DFT results

HfPtBi in F-43m by r2SCAN+rVV10 → volume 23.0 Å³ per atom
orthorhombic In₂Nb₁₁HfSb₂ in Fmm2 by r2SCAN with the coupling to phonons → Sommerfeld coefficient γ in r2SCAN 164.23 mJ/(mol K²)
hexagonal ReTiC₂ in P6₃/mmc, (101̄3) slab by r²SCAN → surface energy 1.90 J/m²
cubic PdAs₃ in Im3̄ by r²SCAN → resistivity at 300 K of a square wire 8 nm wide in r2SCAN 86.0 μΩ cm
tetragonal AlCuSi₂P₄ in I4̄ by r²SCAN → density 3.04 g/cm³, energy above competing phases -9 meV/atom, cohesive energy 4.20 eV/atom
orthorhombic AlNaI₄ in Pnna by r²SCAN → net moment 0.00 μB per atom
triclinic CrMgP₂O₇ in P1̄ by r2SCAN+U → energy of formation -2.61 eV per atom
AlS in R-3m, temperature: 300 by r2SCAN+rVV10 → lattice thermal conductivity in its best direction at 300 K by the Boltzmann equation in r2SCAN 43.85 W/(m K), mean lattice thermal conductivity with one isotope of each element at 300 K by the Boltzmann equation in r2SCAN 30.66 W/(m K), share of the heat-carrying phonons' scattering that is by four-phonon collisions at 300 K by the Boltzmann equation in r2SCAN 9.2 %, free path beyond which half of the heat is carried at 300 K by the Boltzmann equation in r2SCAN 88.4 nm, lattice thermal conductivity along a at 300 K by the Boltzmann equation in r2SCAN 43.85 W/(m K), lattice thermal conductivity along b at 300 K by the Boltzmann equation in r2SCAN 43.85 W/(m K)
cubic InCuTi in F4̄3m by r²SCAN → density 6.94 g/cm³, cohesive energy 3.78 eV/atom
LiSc2Al5 in I4/mmm, (110) surface by r2SCAN+rVV10 → surface energy 1.54 J/m²
orthorhombic Pd₃Ag₂O₉ in Immm by r²SCAN (remark: the magnetic order is undecided) → largest atomic moment 0.27 μB, magnetisation 0.02 T, size of the spin polarisation at Fermi level 25 %, lead of parallel spins over the best other order 0.0 meV per magnetic atom
Al2Rh4O9 in P-3c1 by HSE06 → volume 9.8 Å³ per atom
trigonal TmNaF₄ in P3 by r²SCAN → shear modulus 50 GPa, Young's modulus 127 GPa
rhombohedral CsGeH₃ in R3m by DD-r2SCANH with spin-orbit coupling → excess of the least direct gap over the band gap by DD-r2SCANH 0.00 eV
triclinic V₂Te₂O₇F₂ in P1̄ by Boltzmann equation in r2SCAN+U+rVV10 (remark: without scattering by spins) → lattice thermal conductivity in r2SCAN+U with dispersion forces at 300 K in the worst direction 1.11 W/(m K), ratio of the best direction's lattice thermal conductivity to the worst's at 300 K by the Boltzmann equation in r2SCAN+U 2.57, mean lattice thermal conductivity at 300 K by the Boltzmann equation in r2SCAN+U 2.14 W/(m K)
orthorhombic IrHo₂ in Pnma by r2SCAN, from the Fermi surface → mean plasma frequency 2.81 eV
orthorhombic ReNbSe₄ in Pmma by HSE06+D3 → energy of formation -0.81 eV per atom
Ga3Te2Se in Cmcm, temperature: 300 by Boltzmann equation in r2SCAN+rVV10 → mean lattice thermal conductivity at 300 K by the Boltzmann equation in r2SCAN 10.21 W/(m K), lattice thermal conductivity in its worst direction at 300 K by the Boltzmann equation in r2SCAN 1.39 W/(m K), ratio of the best direction's lattice thermal conductivity to the worst's at 300 K by the Boltzmann equation in r2SCAN 10.84, mean width of the phonons, as a share of their frequency, at 300 K by the Boltzmann equation in r2SCAN 0.67 %, share of the lattice thermal conductivity that is tunnelling between modes at 300 K by the Boltzmann equation in r2SCAN 0.93 %
CuBe3CoO5 in R3m by r2SCAN+U → energy of formation -2.24 eV per atom
triclinic Re₂TlKO₈ in P1̄ by r²SCAN → electronic permittivity 3.11, lowest optical vibration at Γ 35 cm⁻¹, highest vibration at Γ, with the longitudinal shift 992 cm⁻¹
monoclinic CuBiO₂ in P2₁/m, temperature: 300 by Boltzmann equation in PET-MAD, on a structure that the potential relaxed and DFT didn't → share of the lattice thermal conductivity that is tunnelling between modes at 300 K by the Boltzmann equation in a learned potential 4.16 %, share of the heat-carrying phonons' scattering that is by four-phonon collisions at 300 K by the Boltzmann equation in a learned potential 8.1 %, free path beyond which half of the heat is carried at 300 K by the Boltzmann equation in a learned potential 37.5 nm, lattice thermal conductivity along a at 300 K by the Boltzmann equation in a learned potential 4.74 W/(m K), lattice thermal conductivity along b at 300 K by the Boltzmann equation in a learned potential 6.04 W/(m K), lattice thermal conductivity along c at 300 K by the Boltzmann equation in a learned potential 3.46 W/(m K)
tetragonal PbCsF₃ in P4mm by HSE06 with spin-orbit coupling → share of Rashba's pattern in the valence edge's spins in HSE06 100 %
tetragonal WOF₂ in I4/mcm by r2SCAN+U (remark: the magnetic order is undecided) → largest atomic moment 0.94 μB, magnetisation 0.39 T, size of the spin polarisation at Fermi level 100 %
orthorhombic NbGdO₃ in Pca2₁ by r²SCAN → energy of formation -3.25 eV per atom
monoclinic Be₈Ni₄Co in P2/m by r²SCAN → energy of formation -0.32 eV per atom
hexagonal ThAsH in P6̄m2, temperature: 300, mass of: As, mass: 30.0 by Boltzmann equation in r2SCAN, with As's mass set to 30 → share of the lattice thermal conductivity that is tunnelling between modes at 300 K by the Boltzmann equation in r2SCAN, with one element's mass changed 0.03 %, share of the heat-carrying phonons' scattering that is by four-phonon collisions at 300 K by the Boltzmann equation in r2SCAN, with one element's mass changed 5.4 %, free path beyond which half of the heat is carried at 300 K by the Boltzmann equation in r2SCAN, with one element's mass changed 150.5 nm, lattice thermal conductivity along a at 300 K by the Boltzmann equation in r2SCAN, with one element's mass changed 35.17 W/(m K), lattice thermal conductivity along b at 300 K by the Boltzmann equation in r2SCAN, with one element's mass changed 35.17 W/(m K), lattice thermal conductivity along c at 300 K by the Boltzmann equation in r2SCAN, with one element's mass changed 29.82 W/(m K)
Ga3AlN4 in Pm by HSE06 → calculated band gap 3.73 eV [lab value: Al0.25Ga0.75N (alloy): optical gap = 4.2 eV (film, nanostructure, 10 K, approximate absorption edge, waveguide layer in GaN quantum dot heterostructure, photoluminescence excitation)]
monoclinic Lu₃Se₄ in C2/m by r2SCAN+rVV10, from the Fermi surface → mean plasma frequency 3.55 eV
orthorhombic ordered Mg₀.₅Zn₀.₅O in Pnma by r2SCAN+rVV10 → density 5.32 g/cm³, cohesive energy 4.55 eV/atom
K2NaSbSeS3 in P21 by r2SCAN+rVV10 → shear modulus 10 GPa, Young's modulus 27 GPa
tetragonal AlRuFeNb in P4/nmm, (113) slab, without spin polarization by r²SCAN → work function 4.20 eV
monoclinic GaScSrBaO₅ in Cc by r²SCAN → volume 14.8 Å³ per atom